Calculations on the band of the bend of CH bonded to two C and Ru (mixed with the skeletal bend at CH bonded to two C and Ru; the 5th highest in wavenumber of 5 such; 6 modes per cell) at the reacting site after the step O-H* + Ru(EtCp)(dmpd) → O-Ru(EtCp)* + Hdmpd (dmpd = 2,4-dimethylpentadienyl) on hydroxylated (101) face of α-cristobalite SiO<sub>2</sub> with 4.9 OH nm⁻² present as single silanols (cell area 1.6 nm²) with DFT-PBEsol (remark: not checked against measurements; the product may have lower forms) yield an I<sub>IR</sub> per cell (E ⊥ surface) of 69 km/mol.
Calculations on interstitial C at the asymmetric 70° grain boundary (10 -6 -4 1)/(8 -6 -2 -9) in hcp Ru (site ranked 49 of 94 from the most stable by a learned potential, 0.99 solute atoms per nm²) with LAK + Landauer transport (remark: the same calculation in r2SCAN missed its lab check on pure metals' clean boundaries) yield an impurity-induced excess boundary resistance (resistance × area) of 0.043 fΩ m², a resistance-area product of 0.808 fΩ m², a mean probability of electron backscattering into the (10 -6 -4 1) grain for incidence from that grain of 53.3 %, a mean probability of electron backscattering into the (8 -6 -2 -9) grain for incidence from that grain of 58.9 % and a Landauer conductance per unit area of 0.6940 ×10¹⁵ S/m².
With r2SCAN-D4//ωB97X-D3(BJ), we obtain for the gas-phase dissociative ionization e⁻ + P(NMe2) → P⁺ + NMe2 + 2 e⁻ (remark: not checked against measurements) a thermochemical onset at 0 K of 13.28 eV.
Calculations on an O atom (bonded to 2 Ga and 1 Zn at 1.82 to 2.07 Å) in a-InGaZnO<sub>4</sub> at a low density of 5.24 g/cm³ (defect-free quenched configuration #4) with r2SCAN with semicore states (remark: such values missed their lab check; a learned potential made the glass) yield an oxygen-17 quadrupolar coupling C_Q of 3.55 MHz.
With ωB97M-V//ωB97X-D3(BJ), we obtain for the gas-phase dissociative electron attachment e⁻ + SiMe2I → SiMe2 + I⁻ (remark: not checked against measurements) a thermochemical onset at 0 K of -0.77 eV.
Calculations on perovskite-type SrZrO<sub>3</sub> (Pnma structure fully optimized at 0 GPa, pseudocubic axes chosen so that a ≤ b ≤ c) with PBEsol on r2SCAN+rVV10 geometries (remark: not checked against measurements) yield an average a-axis dynamical effective charge of strontium of 2.45 e, a mean strontium dynamical effective charge along the b axis of 2.51 e, an avg. Sr Born effective charge (BEC, cc component) of 2.51 e, an average a-axis dynamical effective charge of zirconium of 5.95 e, a mean zirconium dynamical effective charge along the b axis of 5.94 e and an avg. Zr Born effective charge (BEC, cc component) of 5.94 e.
With ωB97M-V//r2SCAN+rVV10, we obtain for a full inhibitor layer of butanoic acid (bound by nPrCOOH + NH2* → C4H7O2* + NH3) on a-Si<sub>3</sub>N<sub>4</sub> with 4.3 NH<sub>2</sub>/nm² and 4.3 NH/nm² (1.16 nm² supercell, coverage of 4.3 molecules/nm²) (remark: r2SCAN+rVV10 missed its lab check on layers' densities and losses; one patch of a glass that a learned potential made; the slab has a lower form) a mean per-molecule reaction energy (ΔE) of -0.74 eV and a reaction energy for reinstating the most weakly bound molecule in the layer of -0.68 eV.
With ωB97X-D3(BJ), we obtain for gaseous SiS⁺ (doublet, cation of: silicon monosulfide) a Hirshfeld partial charge on silicon of 0.76 e, a Hirshfeld partial charge on sulfur of 0.24 e, a Si Hirshfeld spin population of 0.14 and a S Hirshfeld spin population of 0.86.
Calculations on OH⁻ formation via the gas-phase ion-pair process Mg(OH) + e → OH⁻ + Mg⁺ + e with PBE0-D3(BJ)//ωB97X-D3(BJ) (remark: not checked against measurements) yield a thermochemical onset at 0 K of 9.00 eV.
With PBE0-D3(BJ)//ωB97X-D3(BJ), we obtain for electron-impact dissociative attachment of NiClBr gas forming NiBr and Cl⁻ (remark: not checked against measurements) a thermochemical onset at 0 K of 0.29 eV.
With DFT-PBEsol, we obtain for interstitial bromine diffusion in C (carbon) [Fd-3m, cubic] (path: the lowest for long-range travel, charge -1) (remark: depends on the cell's size) a barrier height for migration of 5.53 eV.
Calculations on the tetragonal (P42/nmc) phase of ZrO<sub>2</sub> doped with Mg on 6.25% of cation sites, with 3.12% of the O sites vacant for charge compensation (in-plane lattice fixed to the polar phase's (111) plane at +2% biaxial strain, most stable orientation of this phase, one Zr<sub>30</sub>Mg<sub>2</sub>O<sub>62</sub> special quasirandom structure) with r2SCAN+rVV10 (remark: the tetragonal cell is distorted, and is tetragonal only on average) yield an average Z*<sub>Born</sub>(Mg) of 2.24 e, an average Z*<sub>Born</sub>(Zr) of 5.30 e and an average Z*<sub>Born</sub>(O) of -2.64 e.
With r2SCAN-D4//ωB97X-D3(BJ), we obtain for gaseous HfCl(NMe2)3 (name: chlorotris(dimethylamido)hafnium) (remark: not checked against measurements; the ion is at best metastable) a vertical electron detachment energy of the anion of 1.01 eV.
Calculations on the aqueous cleavage of the Si-O bond of Si(CH3)3-OSiH3 (a cluster model of a low-k organosilicate) by water (helped by H2PO4⁻) (extra explicit H2O: 3, etchant: 1 mol/L, pathway: direct, no adduct) with PBE0-D3(BJ)/SMD//B3LYP-D4 (remark: this method missed its lab check) yield an overall free-energy barrier ΔG‡ (25 °C, largest climb from the reactants or any earlier minimum) of 131.1 kJ mol⁻¹ and a log10(k<sub>Eyring</sub>/s⁻¹) per bond at 25 °C with 1 mol/L etchant of -10.2.
With rev-vdW-DF2, we obtain for PH<sub>3</sub> on the Ru/Si-terminated CsCl-type RuSi(110) surface (remark: this method missed its lab check on binding energies; some starts fell apart, so it may be short-lived) an adsorption Gibbs free energy ΔG<sub>ads</sub>(T, p) at T = 200 °C and p = 10 Pa, harmonic approximation of -0.28 eV, an adsorption Gibbs free energy ΔG<sub>ads</sub>(T, p) at T = 300 °C and p = 10 Pa, harmonic approximation of -0.06 eV and an adsorption Gibbs free energy ΔG<sub>ads</sub>(T, p) at T = 400 °C and p = 10 Pa, harmonic approximation of 0.17 eV.
With ωB97M-V//ωB97X-D3(BJ), we obtain for the gas-phase dissociation Nb(vinyl)Cl4⁺ (rearranged) → NbCl4 + C2H3⁺ (remark: not checked against measurements; far from the other functionals) a D(0 K) of 1.98 eV.